compound & space group & case & experiment & method & remark & result \\
\hline
Zr2N2Se & No. 194 & P dopant on a N site, 1 in 16 & - & HSE06 hybrid DFT & doubtful: it includes the strain energy of another functional's geometry & substitution energy 4.0 eV \\
Sc4SbS2 & No. 63 & - & - & vdW-DF-cx & - & density of states within about 0.4 eV of the Fermi level 0.603 states/eV per atom \\
BaCo2Ge2 & I4/mmm & (100) surface, 7.9 Å film & - & SevenNet-0 (machine-learned potential) & - & surface energy 0.5 J/m2 \\
Sn3S3Se2Te & No. 8 & two-dimensional crystal, 1 layer & - & r2SCAN+D3(BJ) & - & computed band gap 0.4 eV \\
LiAgCl2 & No. 115 & Te dopant on a Cl site, 1 in 16 & - & HSE06 hybrid DFT & - & lattice constant c 5.948 Å; mean distance from the doped site to its 4 nearest neighbours 2.705 Å; change in volume per atom 0.933 % \\
Ta2NbW2Mo4 & No. 12 & - & - & r2SCAN meta-GGA & doubtful: it includes the strain energy of another functional's geometry & energy of formation -0.1 eV/atom \\
CaScPt2Al & No. 119 & neutral Al monovacancy, 45-atom cell, from the pure elements & - & SevenNet-l3i5 (machine-learned potential) & - & defect formation energy 1.9 eV \\
HfTiBr6 & No. 162 & - & - & rVV10 & - & density of states within about 0.4 eV of the Fermi level 0.551 states/eV per atom; spin polarisation near the Fermi level 42.78 % \\
MgCdHgS3 & No. 156 & Al dopant on a Cd site (site 1 of 2), 1 in 8 & - & r2SCAN meta-GGA & - & lattice constant a 4.120 Å; lattice constant c 20.07 Å; mean distance from the doped site to its 4 nearest neighbours 2.303 Å; change in volume per atom -0.305 % \\
CrZrCN & No. 160 & neutral N monovacancy, 28-atom cell, from the pure elements & - & r2SCAN+rVV10 & not the ground state; doubtful: it includes the strain energy of another functional's geometry & defect formation energy 2.7 eV \\
La3PSe2(010) surface & No. 12 & 12.7 Å film & - & HSE06 hybrid DFT & doubtful: it includes the strain energy of another functional's geometry & surface energy 1.2 J/m2 \\
CaMgAu2 & P4/mmm & - & - & PET-OMAD-S (machine-learned potential) & - & energy of formation -0.7 eV/atom \\
stishovite (silicon dioxide) & - & neutral O monovacancy, 24-atom cell, O-rich & - & DFT (PBEsol) & - & defect formation energy 6.5 eV \\
K3NbO2S2(110) surface & No. 42 & 13.7 Å film & - & r2SCAN meta-GGA & - & computed smallest direct gap 3.335 eV \\
AgHg2BSe4 & No. 82 & Sb dopant on a Hg site (site 1 of 2), 1 in 8 & - & DFT (PBEsol) & doubtful & substitution energy 1.3 eV \\
Cd2SSe(11-20) surface & No. 156 & 6.3 Å film & - & DFT-LDA & doubtful: it includes the strain energy of another functional's geometry & surface energy 0.5 J/m2 \\
Ni7RhAl8 & Fd-3m & far pair & - & PET-OMAD-S (machine-learned potential) & - & interaction energy of the pair (negative for attraction) 0.013 eV \\
rhombohedral lanthanum gallate & No. 167 & Sn dopant on a Ga site, 1 in 8 & undoped LaGaO3 (orthorhombic perovskite, Pnma): band gap 4.4 eV & HSE06 hybrid DFT & - & computed widest gap near the Fermi level 4.620 eV; computed gap between filled and empty levels 0.000 eV \\
Y2PdAs2 & P63mc & (11-20) surface, 4.2 Å film & - & HSE06 hybrid DFT & - & computed band gap 1.3 eV \\
MnPd6Ni & P4/mmm & Au substituting for Pd (next to 2 Mn, 2 Ni and 8 Pd), 1 in 24 & - & r2SCAN meta-GGA & - & lattice constant a 3.873 Å; lattice constant c 7.769 Å; mean distance from the doped site to its 12 nearest neighbours 2.762 Å \\
CsAlTe2 & C2 & As substituting for Te (4-fold site), 1 in 16 & - & DFT-LDA & - & net spin moment of the cell 1 μB; largest spin moment on one atom 0.592 μB \\
Ba2TbSbO6(110) surface & No. 225 & 6.0 Å film & - & PBEsol+SOC & - & surface energy 1.4 J/m2 \\
Rh3PtGa2 & No. 10 & neutral Rh-on-Ga antisite, 24-atom cell, from the pure elements & - & r2SCAN meta-GGA & - & defect formation energy 2.0 eV \\
Sr2Zn3InAl4 & No. 115 & neutral Al monovacancy (site 3 of 3), 30-atom cell & - & BEEF-vdW & - & density of states within about 0.4 eV of the Fermi level 0.386 states/eV per atom \\